First-principles data

| crystal | symmetry | theory | volume [Å³ per atom] |
|---|---|---|---|
| ordered Ba0.5Sr0.5Al2O4 | P1, triclinic | r2SCAN meta-GGA | 14.4 |